When a surface Ni atom (bonded to 5 Si, and to Zr of the adsorbate; 1.3 Å below the adsorbate-free surface's top heavy atom) beside intact adsorbed ZrCl4 on bare NiSi(010), in the setting Pnma, whose b is the shortest axis (coverage 0.89 per nm²) is calculated with r2SCAN+rVV10 (remark: the thin slab distorts; the surface is metastable, as it has a lower form; a bond of the surface opens), the d_min(Ni–Si) is 2.29 Å, the max. Ni-Si bond distance is 2.47 Å and the bond length between surface Ni and adsorbate Zr is 2.87 Å.